First-principles data

formula & symmetry & case & theory & EA [eV] \\
\hline
LaCu2O4 & No. 15 & (1 1 1)-oriented surface, top layer Cu, then O, from the bulk band edges & HSE & 4.3 \\
In2Te5(II) & - & (0 0 1)-oriented surface, top layer Te, then Te and In, from the bulk band edges & HSE & 3.9 \\
Sr3(BO3)P & No. 194 & (10-11)-oriented surface, top layer half a plane of P, then Sr, from the bulk band edges & r²SCAN & 0.4 \\
HgCdSe2 & No. 8 & (0 1 0)-oriented surface, top layer HgCdSe2, then HgCdSe2, from the bulk band edges & r²SCAN+rVV10 & 5.6 \\